First-principles data

rev-vdW-DF2 gives a neutral Sc-on-Ru antisite in Sc3Ru3Ge2Si in P-62m (27-atom cell) an electronic DOS in a window of about ±0.4 eV centered on the Fermi energy of 0.427 states/eV per atom.
r²SCAN gives Au(Pd) in Sc4PdNi3 in R-3m (1 in 4) an electronic DOS in a window of about ±0.4 eV centered on the Fermi energy of 0.658 states/eV per atom.